{"formula": "Zr4Ti2NbN7", "sg": "R-3m, rhombohedral", "case": "Zr-site Sc (Sc_Zr) (site 2 of 2), 8.33% Sc substitution", "xc": "GAM", "density of electronic states g(E) within roughly 0.4 eV on either side of the Fermi level [states/eV per atom]": 0.386}
{"formula": "Rb2CdSnTe4", "sg": "I-42m, tetragonal", "case": "(100) surface, 8.8 Å slab", "xc": "HSE06", "conduction band minimum below the vacuum level [eV]": 3.68}
{"formula": "Pb4Sn4Se2Te3S3", "sg": "C2/m", "xc": "r²SCAN", "cell volume per atom [Å³/atom]": 29.3}
{"formula": "Y2SSe2", "sg": "Immm, orthorhombic", "xc": "PBEsol", "bulk modulus K [GPa]": 48}
{"formula": "MgGa3", "sg": "I4/mmm, tetragonal", "case": "Ga-site Li (Li_Ga) (site 1 of 2), 3.7% Li substitution", "xc": "optB88-vdW", "density of electronic states g(E) within roughly 0.4 eV on either side of the Fermi level [states/eV per atom]": 0.364}
{"formula": "HfVSnS6", "sg": "Cm, monoclinic", "case": "sheet, 1L nanosheet", "xc": "HSEsol", "calculated band gap [eV]": 1.10}
{"formula": "RbO8", "sg": "P4/mmm, tetragonal", "case": "neutral missing O atom (v_O), simulation box of 36 atoms", "xc": "HSE06+D3(BJ)", "density of electronic states g(E) within roughly 0.4 eV on either side of the Fermi level [states/eV per atom]": 0.222}
{"formula": "Ti2CrMoC4", "sg": "P-1", "case": "neutral Ti vacancy, 32-atom cell", "xc": "r²SCAN", "density of electronic states g(E) within roughly 0.4 eV on either side of the Fermi level [states/eV per atom]": 0.343, "spin polarisation near the Fermi level [%]": 2.37, "net spin magnetic moment per cell [Bohr magnetons]": 0.115, "maximum local spin moment [Bohr magnetons]": 1.843}
{"formula": "CoPt4Ni2Cu", "sg": "P4mm, tetragonal", "case": "Ni-site Pd (Pd_Ni) (site 2 of 2), 25% Pd substitution", "xc": "PBEsol", "cell parameter a [Å]": 2.693, "cell parameter along the c axis [Å]": 14.61, "mean distance between the dopant and its 12 nearest neighbours [Å]": 2.696, "lattice volume change on a per-atom basis [%]": 1.963}
{"formula": "Zr", "sg": "Fm-3m", "case": "(110) surface, 11.0 Å film", "xc": "PBEsol+SOC", "E_vac − E_F [eV]": 3.34, "experimental value": "Zr (P63/mmc): work function 4.12 eV (thermionic emission)"}
{"formula": "Ca3Mg2Al", "sg": "P4/mmm, tetragonal", "case": "(110) surface, 8.1 Å slab", "xc": "PBEsol", "γ_surf [J m-2]": 0.71}
{"formula": "Au3Al2", "sg": "Pnma, orthorhombic", "case": "(100) surface, 6.0 Å slab", "xc": "LDA", "remark": "doubtful: it includes the strain energy of another functional's geometry", "γ_surf [J m-2]": 1.29}
{"formula": "Nb6SnS8", "sg": "P-3, trigonal", "xc": "HISS", "density of electronic states g(E) within roughly 0.4 eV on either side of the Fermi level [states/eV per atom]": 0.166}
{"formula": "CsNaPbF6", "sg": "P312, trigonal", "case": "neutral interstitial F (F_i), simulation box of 27 atoms", "xc": "AM05", "net spin magnetic moment per cell [Bohr magnetons]": 1, "maximum local spin moment [Bohr magnetons]": 0.495}
{"formula": "VMn2Ga", "sg": "Fm-3m, cubic", "case": "(110) surface, 8.1 Å slab", "xc": "r²SCAN", "remark": "doubtful", "density of electronic states g(E) within roughly 0.2 eV on either side of the Fermi level [states/eV per atom]": 0.477, "spin polarisation near the Fermi level [%]": 16.81, "maximum local spin moment [Bohr magnetons]": 3.856}
{"formula": "ZrNb2CN2", "sg": "P-3m1", "case": "(10-10) surface, 10.9 Å film", "xc": "PBEsol", "γ_surf [J m-2]": 2.65}
{"formula": "TiNi2Al", "sg": "Fm-3m, cubic", "case": "(110) surface, 6.2 Å slab", "xc": "r²SCAN", "density of electronic states g(E) within roughly 0.2 eV on either side of the Fermi level [states/eV per atom]": 0.547}
{"formula": "Mg2YCu2Ge2", "sg": "R-3m, rhombohedral", "case": "(11-20) surface, 8.4 Å slab", "xc": "PBEsol", "E_vac − E_F [eV]": 3.92}
{"formula": "PbBrI", "sg": "R-3m", "case": "Te substituting for I, 1 in 8", "xc": "r2SCAN+rVV10", "cell parameter a [Å]": 4.452, "mean distance between the dopant and its 3 nearest neighbours [Å]": 3.087, "lattice volume change on a per-atom basis [%]": -1.165}
{"formula": "SrBi2O6", "sg": "P-31m, trigonal", "xc": "r²SCAN", "calculated widest band gap in the vicinity of the Fermi level [eV]": 2.242, "calculated energy gap between occupied and unoccupied states [eV]": 1.716, "experimental value": "optical gap 2.0 eV (diffuse reflectance)"}
{"formula": "CsLiAg2Br4", "sg": "I222", "xc": "EV93", "harmonic average of the effective mass of holes over crystal directions [m₀]": 0.994}
{"formula": "Fe2TlSe2", "sg": "I4/mmm, tetragonal", "xc": "PBEsol", "net magnetic moment μ [μB/atom]": 1.10}
{"formula": "In2SeS", "sg": "Imm2", "case": "sheet, 2 layers", "xc": "r2SCAN+D3(BJ)", "cleavage energy E_cl [J m-2]": 0.26}
{"formula": "baryte (barium sulfate)", "case": "Ba-site Cs (Cs_Ba), 1 out of 8", "xc": "PBEsol", "calculated widest band gap in the vicinity of the Fermi level [eV]": 6.106, "calculated energy gap between occupied and unoccupied states [eV]": 0.000}
{"formula": "pyrophyllite dehydroxylate (Al2Si4O11)", "xc": "SevenNet-l3i5+D3(BJ) (machine-learned potential)", "formation energy per atom [eV/atom]": -2.86}
{"formula": "Li2TlMnBr6", "sg": "P-1, triclinic", "case": "(100) surface, 5.2 Å slab", "xc": "PET-OMat-S (machine-learned potential)", "γ_surf [J m-2]": 0.10}
{"formula": "PtPdAg14", "sg": "Amm2, orthorhombic", "case": "neutral Pt on the Ag site (Pt_Ag) (site 2 of 7), simulation box of 32 atoms", "xc": "r²SCAN", "density of electronic states g(E) within roughly 0.4 eV on either side of the Fermi level [states/eV per atom]": 0.292}
{"formula": "Ni3B", "sg": "Cmcm", "xc": "OFR2", "density of electronic states g(E) within roughly 0.4 eV on either side of the Fermi level [states/eV per atom]": 0.849}
{"formula": "RbMgBO3", "sg": "P2_13, cubic", "case": "neutral interstitial B (B_i), simulation box of 24 atoms", "xc": "EV93", "calculated widest band gap in the vicinity of the Fermi level [eV]": 3.188, "calculated energy gap between occupied and unoccupied states [eV]": 1.123}
{"formula": "Ta2Sn3Se10", "sg": "P-3m1, trigonal", "case": "neutral Ta on the Sn site (Ta_Sn) (site 2 of 2), simulation box of 45 atoms", "xc": "rVV10", "density of electronic states g(E) within roughly 0.4 eV on either side of the Fermi level [states/eV per atom]": 0.360}
{"formula": "Mg2In3", "sg": "R-3m, rhombohedral", "xc": "r2SCAN+rVV10", "density of electronic states g(E) within roughly 0.2 eV on either side of the Fermi level [states/eV per atom]": 0.364}
{"formula": "Sr2AlGeP", "sg": "P21/m", "case": "(010) surface, 4.2 Å film", "xc": "LDA", "calculated smallest direct gap [eV]": 0.429}